With perturbation theory (r²SCAN), we obtain for hexagonal lanthanum indium oxide (#185) an ε$_∞$ (AMSET input) of 4.2. Calculations on Ba2SrWO6 (C2/m) with DFT (r2SCAN) yield a shear modulus μ of 38 GPa and an E-modulus of 102 GPa. Calculations on monoclinic Cu$_2$ZnSnTe$_3$Se (#8) with r²SCAN+rVV10 (remark: only rough, in a semimetal) yield a principal plasma energy ratio ħω_p,mid/ħω_p,max of 0.73. With hybrid DFT (HSE06), we obtain for LaSc(BO3)2 (R-3) a computed E$_{gap}$ of 6.66 eV. Calculations on rhombohedral Y$_2$HfN$_2$ (#166) with DFT-PBEsol yield a bulk modulus B of 123 GPa. Calculations on orthorhombic aluminium orthovanadate (#63) with DFT (r2SCAN) yield a bulk modulus B of 122 GPa. With DFT (r2SCAN), we obtain for tetragonal HfCoGa$_5$ (#123) a principal plasma energy ratio ħω_p,mid/ħω_p,max of 1, a solar absorptivity of a planar surface of 42 %, a visible light transmission (VLT) at 200 nm film thickness of 0.00 %, a −Re(ε)/Im(ε) at a wavelength of 555 nm of 0.00, a reflectance R at λ = 555 nm of 46 % and a ΔR between polarizations at 555 nm of 14 points. With AMSET, without screening, in r²SCAN with spin-orbit coupling, we obtain for chalcopyrite MgSnP$_2$ (temperature: 900, carriers: electrons, doping: 19) a μ$_e$ (AMSET, 900 K) of 38 cm² V⁻¹ s⁻¹, an n-type Seebeck coefficient S (10¹⁹ cm⁻³, 900 K, AMSET) of -429 μV K⁻¹ and an n-type PF_max at 900 K calculated with AMSET of 37.9 μW/(cm K²).